First-principles data

crystal & symmetry & system & functional & remark & result \\
\hline
ordered Ga$_{0.125}$Al$_{0.875}$As & Amm2 & neutral arsenic vacancy (V$_{As}$) (site 3 of 5), 64-atom supercell & DFT (LDA) & - & net μ$_{spin}$ per cell 0.990 μ_B; maximum local spin moment 0.048 μ_B \\
YSeF & P4/nmm & neutral selenium vacancy (V$_{Se}$), 24-atom supercell & MS-B86bl & - & net μ$_{spin}$ per cell 0.075 μ_B; maximum local spin moment 0.007 μ_B \\
Pb$_6$SnSe$_2$Te$_5$ & I4mm & arsenic on the tellurium site (As$_{Te}$) (site 1 of 5), 20% As substitution & DFT (PBEsol) & doubtful & net μ$_{spin}$ per cell 0.174 μ_B; maximum local spin moment 0.079 μ_B \\
ordered Ge$_{0.5}$Si$_{2.5}$N$_4$ & I-4 & neutral silicon vacancy (V$_{Si}$) (site 1 of 2), 28-atom supercell & PBEsol+D3 & - & net μ$_{spin}$ per cell 4 μ_B; maximum local spin moment 0.262 μ_B \\
MgVO3 & Cmcm & Nb substituting for V, 1 in 8 & AM05 & - & net μ$_{spin}$ per cell 8 μ_B; maximum local spin moment 1.069 μ_B \\
TiPtSi & Pnma & neutral Li interstitial, 24-atom cell & TPSSh & doubtful & net μ$_{spin}$ per cell 0.000 μ_B; maximum local spin moment 0.001 μ_B \\
LaPtI & - & tellurium on the iodine site (Te$_{I}$) in a sheet, on 1 of 8 sublattice sites & DFT (r2SCAN) & - & net μ$_{spin}$ per cell 0.985 μ_B; maximum local spin moment 0.080 μ_B \\
ZrSnS$_3$Se & P3m1 & antimony on the tin site (Sb$_{Sn}$) (site 1 of 2), on 1 of 6 sublattice sites & optB88-vdW & doubtful & net μ$_{spin}$ per cell 0.110 μ_B; maximum local spin moment 0.016 μ_B \\
GaAl$_4$BN$_6$ & P3 & oxygen on the nitrogen site (O$_{N}$) (site 1 of 4), on 1 of 18 sublattice sites & WC & - & net μ$_{spin}$ per cell 0.965 μ_B; maximum local spin moment 0.112 μ_B \\
Ba$_5$Bi$_2$O$_2$ & P4/mmm & tin on the bismuth site (Sn$_{Bi}$) (12-fold site), on 1 of 8 sublattice sites & hybrid DFT (HSE06) & - & net μ$_{spin}$ per cell 1 μ_B; maximum local spin moment 0.425 μ_B \\
Li$_8$TeSe$_3$O$_{16}$ & P2 & neutral lithium vacancy (V$_{Li}$) (site 3 of 5), 28-atom supercell & DFT (PBEsol) & - & net μ$_{spin}$ per cell 1 μ_B \\
RbAsO2 & Pbcm & neutral Li interstitial, 32-atom cell & DFT (PBEsol) & - & net μ$_{spin}$ per cell 1 μ_B; maximum local spin moment 0.111 μ_B \\
Bi$_3$TaO$_7$ & C222$_1$ & tungsten on the tantalum site (W$_{Ta}$), on 1 of 4 sublattice sites & r²SCAN+D3(BJ) & - & net μ$_{spin}$ per cell 1 μ_B \\
Bi$_2$Sb$_2$Se$_3$Te$_3$ & - & neutral antisite antimony on the tellurium sublattice (Sb$_{Te}$) (6-fold site) in a sheet, 20-atom supercell & DFT (LDA) & doubtful & net μ$_{spin}$ per cell 0.000 μ_B; maximum local spin moment 0.000 μ_B \\
Sr$_3$Cd$_2$P$_4$ & C2/m & germanium on the phosphorus site (Ge$_{P}$) (8-fold site), on 1 of 16 sublattice sites & DFT (PBEsol) & doubtful & net μ$_{spin}$ per cell 0.234 μ_B; maximum local spin moment 0.018 μ_B \\
ScAgV$_2$O$_7$ & C2 & neutral oxygen vacancy (Vac$_{O}$) (site 3 of 4), 33-atom supercell & DFT (r2SCAN) & - & net μ$_{spin}$ per cell 2 μ_B; maximum local spin moment 0.759 μ_B \\